| compound | symmetry | system | functional | electron work function [eV] |
|---|---|---|---|---|
| WRuGe2 | Fm-3m | (110) surface, 8.6 Å film | r²SCAN+D3(BJ)-ATM | 4.50 |